DFT results

PBEsol gives Cu2HgSiSeS3 (space group Cm) a formation energy per atom of -0.40 eV atom⁻¹.
HSE06+D3(BJ) predicts that trigonal ordered TaTe1.5Se0.5 (space group P-3m1, No. 164) has a formation energy per atom of -0.53 eV atom⁻¹.